When GaCu<sub>2</sub>Sc<sub>2</sub> (P4/mbm, no. 127) (-1.2% uniaxial strain along [110]) is calculated with r²SCAN (remark: doubtful), the DOS within ~0.2 eV of E<sub>F</sub> is 0.675 states/eV per atom and the strain energy per atom is 0.969 meV/atom.